Computed values

| Crystal | Symmetry | Case | Theory | Result |
|---|---|---|---|---|
| pyrochlore Y2Ti2O7(110) | No. 227 | terminated by half a plane of YTi over 2 O | DFT-r2SCAN | perpendicular relaxation of the outermost titanium atoms away from the slab's central plane -0.14 Å; perpendicular relaxation of the outermost yttrium atoms away from the slab's central plane -0.11 Å |
| AuAsO4(10-1) | No. 15 | terminated by O over O and AuAs | DFT-r2SCAN | perpendicular relaxation of the outermost oxygen atoms away from the slab's central plane -0.35 Å |
| La2MgCu2(201) | No. 127 | terminated by Cu over La | DFT-r2SCAN | perpendicular relaxation of the outermost copper atoms away from the slab's central plane -0.30 Å |
| La2YMg6(11-20) | No. 191 | terminated by 3 Mg over La2Y | DFT-r2SCAN | perpendicular relaxation of the outermost magnesium atoms away from the slab's central plane -0.01 Å |
| LaTaGe3(10-10) | No. 194 | terminated by Ge over La | DFT-r2SCAN | perpendicular relaxation of the outermost germanium atoms away from the slab's central plane 0.04 Å |
| B2 NiGa(110) | No. 221 | terminated by NiGa over NiGa | DFT-r2SCAN | perpendicular relaxation of the outermost gallium atoms away from the slab's central plane 0.14 Å; perpendicular relaxation of the outermost nickel atoms away from the slab's central plane -0.10 Å |
| Ba2BiAlS5 | Cmc21 | (100) surface, ending in Ba2BiAlS5 over Ba2BiAlS5 | r2SCAN+rVV10 | perpendicular relaxation of the outermost barium atoms away from the slab's central plane -0.10 Å; perpendicular relaxation of the outermost bismuth atoms away from the slab's central plane -0.16 Å; perpendicular relaxation of the outermost aluminum atoms away from the slab's central plane -0.55 Å |
| MgHgS2(11-20) | No. 160 | terminated by MgHgS2 over MgHgS2 | DFT-r2SCAN | perpendicular relaxation of the outermost mercury atoms away from the slab's central plane -0.37 Å; perpendicular relaxation of the outermost magnesium atoms away from the slab's central plane -0.49 Å |
| rocksalt YBi(111) | No. 225 | terminated by half a plane of Bi over Y | r2SCAN+rVV10 | perpendicular relaxation of the outermost bismuth atoms away from the slab's central plane 0.05 Å |
| tetragonal Mg2CoH5(201) | - | terminated by 2 H (out of CoH4) over half a plane of Mg, CoH2 (out of CoH4) and Mg2H2 | DFT-r2SCAN | perpendicular relaxation of the outermost hydrogen atoms away from the slab's central plane 0.01 Å |
| CaAl2Ge2O8(0001) | No. 147 | terminated by half a plane of Ca over 3 O | DFT-r2SCAN | perpendicular relaxation of the outermost calcium atoms away from the slab's central plane -0.64 Å |
| SbP2O6(110) | No. 63 | terminated by SbO over O | DFT-r2SCAN | perpendicular relaxation of the outermost antimony atoms away from the slab's central plane -0.08 Å; perpendicular relaxation of the outermost oxygen atoms away from the slab's central plane 0.07 Å |
| Sc4Se3S2(101) | No. 12 | terminated by Sc4Se3S2 over Sc4Se3S2 | DFT-r2SCAN | perpendicular relaxation of the outermost sulfur atoms away from the slab's central plane 0.05 Å |
| V3Sn(010) | No. 63 | terminated by VSn over 2 V | DFT-r2SCAN | perpendicular relaxation of the outermost vanadium atoms away from the slab's central plane -0.02 Å; perpendicular relaxation of the outermost tin atoms away from the slab's central plane 0.12 Å |
| K2PdS2(001) | No. 71 | terminated by K over PdS2 | DFT-r2SCAN | perpendicular relaxation of the outermost potassium atoms away from the slab's central plane -0.27 Å |
| BaGe2O5(001) | No. 64 | terminated by Ba over 2 O | DFT-r2SCAN | perpendicular relaxation of the outermost barium atoms away from the slab's central plane -0.14 Å |